HfAgZn, (11-20)-oriented film, about 9 Å thick, with Mg for the outermost Ag / BEEF-vdW / work function: 4.51 eV
ZrS (space group P4/nmm), Br substituting for S, 1 in 16 / r²SCAN / lattice constant a: 3.600 Å / lattice constant c: 5.637 Å / mean distance from the doped site to its 6 nearest neighbours: 2.855 Å / change in volume per atom: 1.494 %